Simulation summary

Q: What does r²SCAN give for Ca₄In₂N (I4₁/amd)?
A: The imaginary part of the interband dielectric function at 0.5 eV is 3.0, the imaginary part of the interband dielectric function at 0.75 eV is 5.0, the imaginary part of the interband dielectric function at 1 eV is 9.6, the imaginary part of the interband dielectric function at 1.25 eV is 16, the imaginary part of the interband dielectric function at 1.5 eV is 15 and the imaginary part of the interband dielectric function at 2 eV is 18.

Task: estimate the r²SCAN result for Mg₅Pd₂Sn₂ (Cmce).
Answer: imaginary part of the interband dielectric function at 0.5 eV 102, imaginary part of the interband dielectric function at 0.75 eV 76, imaginary part of the interband dielectric function at 1 eV 51, imaginary part of the interband dielectric function at 1.25 eV 34, imaginary part of the interband dielectric function at 1.5 eV 27 and imaginary part of the interband dielectric function at 2 eV 15

Task: estimate the r²SCAN result for YMg₆Al (Amm2).
Answer: imaginary part of the interband dielectric function at 3 eV 9.0 and imaginary part of the interband dielectric function at 5 eV 2.4

Q: What does r²SCAN+rVV10 give for LaSb3 (C2/m)?
A: The imaginary part of the interband dielectric function at 0.5 eV is 40, the imaginary part of the interband dielectric function at 0.75 eV is 28, the imaginary part of the interband dielectric function at 1 eV is 25, the imaginary part of the interband dielectric function at 1.25 eV is 26, the imaginary part of the interband dielectric function at 1.5 eV is 24 and the imaginary part of the interband dielectric function at 2 eV is 24.

Task: estimate the r²SCAN result for CaIrSn₅ (P4/mmm).
Answer: imaginary part of the interband dielectric function at 3 eV 17 and imaginary part of the interband dielectric function at 5 eV 7.0

Q: What does r²SCAN give for CaPtGeSi₂ (I4mm)?
A: The imaginary part of the interband dielectric function at 3 eV is 17 and the imaginary part of the interband dielectric function at 5 eV is 7.7.

Q: What does r²SCAN give for VMo₂Cr (F4̄3m)?
A: The imaginary part of the interband dielectric function at 0.5 eV is 70, the imaginary part of the interband dielectric function at 0.75 eV is 48, the imaginary part of the interband dielectric function at 1 eV is 28, the imaginary part of the interband dielectric function at 1.25 eV is 27, the imaginary part of the interband dielectric function at 1.5 eV is 34 and the imaginary part of the interband dielectric function at 2 eV is 35.

Q: What does r²SCAN give for Cu₃S₂ (Cm)?
A: The imaginary part of the interband dielectric function at 0.5 eV is 26, the imaginary part of the interband dielectric function at 0.75 eV is 14, the imaginary part of the interband dielectric function at 1 eV is 6.2, the imaginary part of the interband dielectric function at 1.25 eV is 2.5, the imaginary part of the interband dielectric function at 1.5 eV is 1.1 and the imaginary part of the interband dielectric function at 2 eV is 1.1.

Q: What does r²SCAN give for TiCuIn₂ (P4/mmm)?
A: The imaginary part of the interband dielectric function at 3 eV is 15 and the imaginary part of the interband dielectric function at 5 eV is 10.

Q: What does r²SCAN give for Sc₃MgAl₂ (P4/mmm)?
A: The imaginary part of the interband dielectric function at 0.5 eV is 21, the imaginary part of the interband dielectric function at 0.75 eV is 20, the imaginary part of the interband dielectric function at 1 eV is 26, the imaginary part of the interband dielectric function at 1.25 eV is 30, the imaginary part of the interband dielectric function at 1.5 eV is 35 and the imaginary part of the interband dielectric function at 2 eV is 24.

Q: What does r²SCAN give for Ca₂AlGe (Amm2)?
A: The imaginary part of the interband dielectric function at 3 eV is 12 and the imaginary part of the interband dielectric function at 5 eV is 6.1.

Task: estimate the r²SCAN result for LaGa₆ (P4/nbm).
Answer: imaginary part of the interband dielectric function at 3 eV 23 and imaginary part of the interband dielectric function at 5 eV 6.6